{"compound": "atomic F adsorbed on bare Cu(111)", "system": "coverage 1.14 per nm²", "method": "vdW-DF2", "remark": "the same calculation in r2SCAN+rVV10 missed its lab check", "adsorption energy (negative if bound) [eV]": -3.93, "adsorption energy (against half a free F2 molecule) [eV]": -3.01}
{"compound": "ordered Sc0.125Al0.875N", "space_group": "Cm, no. 8", "system": "interstitial titanium (Ti(i)), ordered alloy", "method": "r2SCAN with HSE06 band edges", "remark": "a lower state may be missing; less sure for a partly filled d or f shell; the host's gap may be too narrow", "transition level above valence band (+2/+1) [eV]": 3.74, "transition level below conduction band (+2/+1) [eV]": 1.61, "transition level above valence band (+1/0) [eV]": 4.70, "transition level below conduction band (+1/0) [eV]": 0.65, "transition level above valence band (0/-1) [eV]": 5.10, "transition level below conduction band (0/-1) [eV]": 0.25}
{"compound": "transition state of the gas-phase ligand exchange Si(CH3)3(N(CH3)2) + Zn(C2H5)2 → Si(CH2CH3)(CH3)2(N(CH3)2) + Zn(C2H5)(CH3)", "system": "along the singlet reaction coordinate", "method": "ωB97X-D3(BJ)", "Si-C distance (breaking bond) [Å]": 2.05, "Si-C Mayer bond order (breaking bond)": 0.88, "Zn-C distance (breaking bond) [Å]": 2.36, "Zn-C Mayer bond order (breaking bond)": 0.24, "Si-C distance (forming bond) [Å]": 2.09, "Si-C Mayer bond order (forming bond)": 0.81}
{"compound": "aqueous-phase deprotonation reaction [YF(H2O)7]²⁺ → [YF(OH)(H2O)6]⁺ + H⁺", "method": "ωB97M-V/SMD//B3LYP-D4 with no outer waters and a literature proton hydration energy", "remark": "this method missed its lab check; the method's mean absolute error on like measurements is 4.1 log units", "pKa at 25 °C": 9.0, "standard Gibbs energy of reaction at 25 °C [kJ/mol]": 51.2}